Calculated properties

- Si at the Σ13 (31-40) symmetric tilt grain boundary about [0001] in hcp Ru, substituting for Ru 2.5 Å from the boundary plane, one solute atom per 0.83 nm²: r2SCAN (remark: this method missed its lab check) segregation energy from a substitutional site in bulk Ru (negative if bound) -0.22 eV
- Cu at the coincidence interface of Ru(0001) with Ti-terminated TiN(111), one solute atom per 1.01 nm², matched at 16:13 surface cells, rotated by 13.9°, TiN strained by 0.3% and 0.3%: r2SCAN (remark: not checked against measurements; an idealized interface, with no sites tried inside the TiN) segregation energy from a substitutional site in bulk Ru (negative if bound) (most stable site) -0.62 eV